Formula  Space group  System  Theory  Density of states within about 0.4 eV of the Fermi level [states/eV per atom]
Al2NiRu  Fm-3m  neutral Ru_Ni, supercell size: 32 atoms  GGA-PBE  0.274
N5Nb2Ti3  C2/m  C_N (site 3 of 3), sublattice concentration 1/15  vdW-DF-cx  0.407
MoNTa  P4/nmm  W_Ta, with 12.5% tungsten  revPBE  0.312
HgIn  R-3m  -  DFT-LDA  0.440